Within PBEsol on rescaled r2SCAN geometries, the Si-H pair (Si on Mo's site and interstitial H) in Mo [Im-3m] (108-site supercell, 1.83 Å apart, sharing 2 host neighbours, H beside 3 Mo) (remark: not checked against measurements) is found to have a binding energy (positive for attraction) of -0.142 eV.

The substitutional-interstitial Mg-C pair (Mg on the Ru site) in Ru [P6₃/mmc] (supercell of 96 sites, pair distance 3.29 Å, 3 shared host neighbours, C with 6 neighbouring Ru) was studied in PBEsol on rescaled r2SCAN geometries (remark: not checked against measurements; the interaction reaches far, so further shells and periodic images may matter), where its binding energy (positive for attraction) equals 0.242 eV.